Calculated properties

We ran r2SCAN+rVV10 on initially bare tetragonal SrTiO3(001), SrO-ended, after replacing 7.4 O per nm² by S (1.21 nm² cell) (remark: a rebuilt layer, which a real surface needn't reach; from a provisional projection) and found that its mean ICOHP of S–Ti pairs for added S bonded to 4 Sr and 1 Ti is -3.05 eV, its mean ICOBI bond order per S–Ti bond for added S bonded to 4 Sr and 1 Ti is 0.70, its avg. S–Sr ICOHP, added S bonded to 4 Sr and 1 Ti is -1.11 eV and its mean S–Sr ICOBI bond order of added S atoms bonded to 4 Sr and 1 Ti is 0.15.